Computed values

## (1 0 0) tetragonal NbTi$_{4}$N$_{4}$ surface [#87], slab thickness = 10.0 Å
HSE03 results
mean density of states in a window of roughly ±0.2 eV centred on E$_{F}$: 0.397 states/eV per atom

## monoclinic Zr$_{2}$Hf$_{2}$S$_{5}$Te$_{3}$ [#6], sheet, thickness of 3 layers
rev-vdW-DF2 results
mean density of states in a window of roughly ±0.2 eV centred on E$_{F}$: 0.116 states/eV per atom

## (1 0 1) tetragonal Co$_{2}$SrSb$_{2}$ surface [#139], slab thickness = 4.0 Å
DFT-r2SCAN results
mean density of states in a window of roughly ±0.2 eV centred on E$_{F}$: 0.762 states/eV per atom
spin polarisation near the Fermi level: -63.81 %
largest on-site spin moment: 1.838 Bohr magnetons

## Al$_{2}$NiSc, (001) film, ~13 Å thick, outermost Al replaced by Ga
DFT-PBEsol results
remark: doubtful: the average over energy may be far from the value at the Fermi level itself, and can even change the other way
mean density of states in a window of roughly ±0.2 eV centred on E$_{F}$: 0.595 states/eV per atom